Simulation summary

oxygen-vacancy–hydrogen complex near the interface of an amorphous SiO2 film on amorphous InGaZnO4, at a depth of 2.2 Å in amorphous InGaZnO4 from interface 1 / DFT-r2SCAN (remark: one site in one model; one charge is only metastable; the glass itself may hold the carrier; the passivant doesn't stay bonded at the defect; includes a wider rearrangement of the stack; its depth differs with its charge; the same calculation in HSE06 missed its lab check) / Et − Ev (+3/+1), a-InGaZnO4 1.70 eV
N substituting for O near the a-Al2O3/a-InGaZnO4 interface, at a depth of 0.2 Å in amorphous InGaZnO4 from interface 1 / TASK (remark: one site in one model; includes a wider rearrangement of the stack; the same calculation in HSE06 missed its lab check) / Et − Ev (+4/+2), a-InGaZnO4 1.05 eV / Et − Ev (+2/0), a-InGaZnO4 1.11 eV / Et − Ev (+2/-1), a-InGaZnO4 1.16 eV